Computed values

Task: estimate the HSE06+BSE result for H6SeSBr2 (R3m, rhombohedral) (biaxial ε_∥ = -1%, (0001) plane).
Answer: binding energy of the lowest direct exciton 0.777 eV, energy of the lowest bright exciton 4.868 eV and refractive index at 589 nm with excitons 2.247

Task: estimate the HSE06 hybrid DFT result for CrTi2CN2 (Fmm2, orthorhombic) (at 8 GPa).
Answer: volume 9.1 Å³/atom

Task: estimate the PET-OMat-S (machine-learned potential) result for Pd7Pt3 (Amm2, orthorhombic).
Answer: volume 15.3 Å³/atom

Q: What does HSE06 hybrid DFT give for CaCu2Sn2 (Cmcm) (remark: doubtful: it includes the strain energy of another functional's geometry)?
A: The formation energy is -0.30 eV/atom.

Task: estimate the r²SCAN+rVV10 result for TiMoW2Te8 (P3m1, trigonal).
Answer: volume 26.3 Å³/atom

Task: estimate the GAM result for Bi2ScHf3 (P-4m2, tetragonal).
Answer: density of states within about 0.2 eV of the Fermi level 1.023 states/eV per atom

Q: What does DFT (PBEsol) give for SnTa4C2Se (P-6m2, hexagonal)?
A: The formation energy is -0.53 eV/atom.

Task: estimate the DFT (PBEsol) result for SnNb (I4/mmm, tetragonal).
Answer: volume 22.0 Å³/atom